Simulation summary

BaSmFe2O5 in No. 123 was studied in hybrid DFT (HSE06), where its density equals 6.82 g/cm³ and its energy above competing phases equals 11 meV/atom. PrNi3Ge2 in No. 191 was studied in DFT (PBE), where its density equals 8.03 g/cm³, its energy above competing phases equals 100 meV/atom and its states at Fermi level equals 1.10 per eV per atom. CuTiS2 in P3m1 was studied in DFT (r2SCAN), where its density equals 4.33 g/cm³, its cohesive energy equals 4.69 eV/atom and its states at Fermi level equals 0.18 per eV per atom. Within DFT (r2SCAN), Lu2Mo2C3 in No. 12 is found to have a density of 9.78 g/cm³, an energy above competing phases of 44 meV/atom, a cohesive energy of 6.56 eV/atom and a states at Fermi level of 0.29 per eV per atom. RbBiCo2O6 in P312 (no spin) was studied in r2SCAN+rVV10, where its density equals 5.46 g/cm³ and its cohesive energy equals 4.40 eV/atom. Within r2SCAN+rVV10, Cr2Mn2Ge2N in I-4m2 is found to have a density of 6.30 g/cm³, an energy above competing phases of 97 meV/atom, a cohesive energy of 4.18 eV/atom and a states at Fermi level of 0.37 per eV per atom. LaAuBi2 in No. 129 was studied in r2SCAN+rVV10, where its density equals 11.32 g/cm³, its energy above competing phases equals 54 meV/atom, its cohesive energy equals 4.02 eV/atom and its states at Fermi level equals 0.37 per eV per atom. Li9Rh4Cd2In5 in R3m was studied in r2SCAN+rVV10, where its density equals 6.47 g/cm³, its energy above competing phases equals 51 meV/atom, its cohesive energy equals 3.02 eV/atom and its states at Fermi level equals 0.33 per eV per atom. Within DFT (r2SCAN), KLa2CuS4 in No. 12 is found to have a density of 3.98 g/cm³, an energy above competing phases of 54 meV/atom and a cohesive energy of 4.95 eV/atom. Within DFT (r2SCAN), SmAuIn in P-62m is found to have a density of 10.80 g/cm³, an energy above competing phases of -63 meV/atom and a states at Fermi level of 0.42 per eV per atom. Li2NiF5 in C2/m was studied in r2SCAN+U, where its density equals 3.32 g/cm³ and its energy above competing phases equals 24 meV/atom. Within DFT (r2SCAN), Mn4H7 in P-43m is found to have a density of 5.09 g/cm³, an energy above competing phases of -17 meV/atom, a cohesive energy of 2.72 eV/atom and a states at Fermi level of 0.18 per eV per atom.